DFT results

r2SCAN on HSE06 geometries gives a vanadium atom occupying a silicon lattice site in β-Si3N4 (charge -1, spin 1, about Cs symmetry, nucleus: Si with 4 N at 1.68 to 1.75 Å, 2.95 Å from the atom with the most spin) a net spin on the atom (in its Voronoi cell) of 0.005 electrons.
DD-PBE0 on HSE06 geometries gives the (Va_O–La_Zr) defect complex in monoclinic ZrO2 (charge 0, spin 1/2, on the O site with 3 Zr at a mean 2.09 Å, about C1 symmetry, nucleus: La with 7 O at 2.24 to 3.13 Å, part of the defect, 3.38 Å from the atom with the most spin) a net spin on the atom (in its Voronoi cell) of 0.189 electrons.
PBEsol on HSE06 geometries gives the (H_i–Y_Hf) defect complex in ferroelectric orthorhombic HfO2 (charge +1, spin 1/2, about C1 symmetry, nucleus: Hf with 7 O at 2.05 to 2.22 Å, 2.15 Å from the atom with the most spin) (remark: the electron may be partly the host's own) a net spin on the atom (in its Voronoi cell) of -0.011 electrons.
r2SCAN on HSE06 geometries predicts that Ga on Sn's site next to Zn on Sn's site in rutile SnO2 [P42/mnm] (charge -2, spin 1/2, about Cs symmetry, nucleus: Sn with 6 O at 2.05 to 2.09 Å, 3.63 Å from the atom with the most spin) has a net spin on the atom (in its Voronoi cell) of -0.001 electrons.
r2SCAN on HSE06 geometries gives the (Zr_Si–Al_Si) defect complex in α-quartz SiO2 [P3221] (charge 0, spin 1/2, about C1 symmetry, nucleus: Si with 4 O at 1.60 to 1.62 Å, 5.45 Å from the atom with the most spin) (remark: HSE06, which gave the structure, may spread the hole too far) a net spin on the atom (in its Voronoi cell) of 0.000 electrons.
DD-PBE0 on HSE06 geometries predicts that the (La_Hf–C_O) defect complex in HfZrO4 [Pc] (polar orthorhombic phase, Hf and Zr in alternate (001) planes, charge 0, spin 1/2, on the O site with 2 Hf and 2 Zr at a mean 2.19 Å, about C1 symmetry, nucleus: La with 7 O at 2.29 to 2.79 Å and 1 C at 2.58 Å, part of the defect, 2.58 Å from the atom with the most spin) (remark: this charge is never the stable one) has a net spin on the atom (in its Voronoi cell) of 0.017 electrons.
r2SCAN on HSE06 geometries predicts that the Au_C defect in diamond (C) (charge -2, spin 1/2, about Cs symmetry, nucleus: C with 4 C at 1.52 to 1.55 Å, 5.35 Å from the atom with the most spin, mean of 2 alike) has a net spin on the atom (in its Voronoi cell) of 0.017 electrons.
HSE06 gives a vanadium atom occupying a silicon lattice site adjacent to a fluorine atom occupying a carbon lattice site in 4H-SiC [P63mc] (4H polytype, charge +1, spin 3/2, on the hexagonal site of C and the quasi-cubic site of Si, about C1 symmetry, nucleus: Si with 3 C at 1.85 to 1.87 Å, 3.16 Å from the atom with the most spin) (remark: this charge is never the stable one; a state with opposed spins is lower; the ground state is unsure) a net spin on the atom (in its Voronoi cell) of 0.425 electrons, a net s spin on the atom (in its PAW sphere) of 0.031 electrons, a net p spin on the atom (in its PAW sphere) of 0.169 electrons and a net d spin on the atom (in its PAW sphere) of 0.006 electrons.
r2SCAN on HSE06 geometries gives the Sb_N defect in 2H-AlN (charge +2, spin 1, about Cs symmetry, nucleus: Al with 4 N at 1.84 to 1.95 Å and 1 Al at 2.58 Å, 4.68 Å from the atom with the most spin, mean of 2 alike) a net spin on the atom (in its Voronoi cell) of 0.011 electrons.
PBEsol on HSE06 geometries gives the (F_N–Cd_Ga) defect complex in wurtzite GaN (charge 0, spin 1/2, about C1 symmetry, nucleus: Cd with 3 N at 2.15 to 2.18 Å and 1 F at 2.36 Å, part of the defect, 3.13 Å from the atom with the most spin) (remark: this charge is never the stable one) a net spin on the atom (in its Voronoi cell) of 0.097 electrons.
PBEsol on HSE06 geometries gives the Pt_Ga defect in zinc-blende GaAs [F-43m] (charge -2, spin 1/2, about Cs symmetry, nucleus: As with 1 Pt at 2.42 Å and 3 Ga at 2.43 to 2.44 Å, 2.42 Å from the atom with the most spin) a net spin on the atom (in its Voronoi cell) of 0.153 electrons.
PBEsol on HSE06 geometries predicts that the (O_i–Hf_La) defect complex in hexagonal La2O3 (charge +2, spin 1/2, about C1 symmetry, nucleus: La with 7 O at 2.35 to 2.75 Å, 2.75 Å from the atom with the most spin) has a net spin on the atom (in its Voronoi cell) of -0.006 electrons.
r2SCAN on HSE06 geometries predicts that the (Va_P–C_P) defect complex in zinc-blende InP [F-43m] (charge +1, spin 1/2, about Cs symmetry, nucleus: In with 4 P at 2.55 to 2.60 Å, 8.4 Å from the atom with the most spin, mean of 2 alike) (remark: this charge is never the stable one) has a net spin on the atom (in its Voronoi cell) of 0.004 electrons.
DD-PBE0 on HSE06 geometries gives P on Ge's site next to interstitial O in zinc-blende SiGe [F-43m] (an ordered alloy, charge 0, spin 1/2, about Cs symmetry, nucleus: Si with 4 Ge at 2.40 to 2.41 Å, 5.98 Å from the atom with the most spin, mean of 2 alike) (remark: this charge is never the stable one; probably depends on the cell's size; sensitive to the k-mesh) a net spin on the atom (in its Voronoi cell) of 0.018 electrons.
r2SCAN on HSE06 geometries predicts that the (N_O–F_O) defect complex in rock-salt MgO (charge +1, spin 1/2, about C2 symmetry, nucleus: Mg with 4 O at 2.02 to 2.10 Å, 1 N at 2.10 Å and 1 F at 2.25 Å, 2.1 Å from the atom with the most spin, mean of 2 alike) has a net spin on the atom (in its Voronoi cell) of -0.002 electrons.
HSE06 gives the Ag_In defect in bixbyite In2O3 (charge -1, spin 1/2, on the In site with 6 O at a mean 2.19 Å, about C2 symmetry, nucleus: Ag with 6 O at 2.12 to 2.52 Å, part of the defect and with the most spin) a net spin on the atom (in its Voronoi cell) of 0.512 electrons, a net s spin on the atom (in its PAW sphere) of -0.006 electrons, a net p spin on the atom (in its PAW sphere) of -0.004 electrons and a net d spin on the atom (in its PAW sphere) of 0.536 electrons.
HSE06 gives the (Va_Y–N_O) defect complex in bixbyite Y2O3 (charge +1, spin 1/2, on the Y site with 6 O at a mean 2.28 Å, about C1 symmetry, nucleus: Y with 6 O at 2.21 to 2.43 Å and 1 N at 2.87 Å, 2.87 Å from the atom with the most spin) a net spin on the atom (in its Voronoi cell) of 0.007 electrons, a net s spin on the atom (in its PAW sphere) of -0.001 electrons, a net d spin on the atom (in its PAW sphere) of 0.006 electrons and a net f spin on the atom (in its PAW sphere) of 0.002 electrons.
r2SCAN on HSE06 geometries gives the (Va_Si–Bi_Si) defect complex in c-Si (charge +1, spin 1, about Cs symmetry, nucleus: Si with 4 Si at 2.36 Å, 5.92 Å from the atom with the most spin, mean of 2 alike) (remark: the ground state is unsure) a net spin on the atom (in its Voronoi cell) of 0.017 electrons.
PBEsol on HSE06 geometries gives the Au_Ge defect in α-Ge (at the measured lattice, charge 0, spin 1/2, about Cs symmetry, nucleus: Ge with 4 Ge at 2.44 to 2.45 Å, 2.44 Å from the atom with the most spin, mean of 2 alike) (remark: sensitive to the k-mesh) a net spin on the atom (in its Voronoi cell) of 0.036 electrons.
PBEsol on HSE06 geometries gives the (Mg_Ga–Mg_Ga) defect complex in cubic GaP (charge -1, spin 1/2, about C2v symmetry, nucleus: Ga with 4 P at 2.35 to 2.37 Å, 5.97 Å from the atom with the most spin, mean of 2 alike) (remark: probably depends on the cell's size) a net spin on the atom (in its Voronoi cell) of 0.009 electrons.